r2SCAN gives an O atom (bonded to 2 In and 2 Ga; 3.96 Å from the defect) at interstitial H (charge +1; as a hydroxyl; nearest metals Ga at 2.4 Å, In at 2.5 Å, In at 2.7 Å, In at 2.9 Å and In at 3.0 Å) in amorphous InGaZnO4 (remark: such values missed their lab check; a learned potential made the glass) a quadrupole coupling C_Q of ¹⁷O of 2.04 MHz and a field-gradient asymmetry η of 0.38.